monoclinic LiFeSiO₄ (Pc) by PBE => magnetic moment per atom 0.00 μB/atom
rhombohedral Mn₂AsBr (R3̄m) by r2SCAN+U+rVV10 => magnetic moment per atom 0.00 μB/atom
Cs15Mn2O3 (P-6) by r2SCAN => magnetic moment per atom 0.00 μB/atom
NaHoO2 (R-3m) by HSE06 (remark: 4f moments left out) => magnetic moment per atom 0.00 μB/atom
monoclinic VReBr₂Cl₄ (Cm) by r2SCAN+U => magnetic moment per atom 0.50 μB/atom
trigonal AgScTi₂Te₆ (P3̄1m) by r2SCAN+rVV10 => magnetic moment per atom 0.00 μB/atom
monoclinic lithium gadolinium tungstate (P2/c) by HSE06 => magnetic moment per atom 0.00 μB/atom
rhombohedral CeSn₄As₅ (R3̄m) by r2SCAN (remark: the magnetic order is undecided) => magnetic moment per atom 0.00 μB/atom